Computed values

Task: estimate the rev-vdW-DF2 result for As_Ta in ε-TaN(10-11) (N termination, site depth 3.3 Å).
Answer: height of the arsenic atom over the uppermost atoms of the pristine surface -3.34 angstrom, off-centre displacement of the arsenic atom 0.12 angstrom, nearest As–N separation 2.04 angstrom, nearest As–Ta separation 2.79 angstrom, partial charge on As from Bader analysis 0.48 e and maximum displacement of the host atoms 0.20 angstrom